Calculated properties

r2SCAN with the gap of HSE06, with independent particles predicts that As4Fe2IrNiTaTi3 (Cm) has a k (film, λ = 365 nm) of 2.77 and an index of refraction of the film at 365 nm of 3.94.
r2SCAN with the gap of HSE06, with independent particles gives Nb3O6Y (P6322) a k (film, λ = 365 nm) of 0.98 and an index of refraction of the film at 365 nm of 3.33.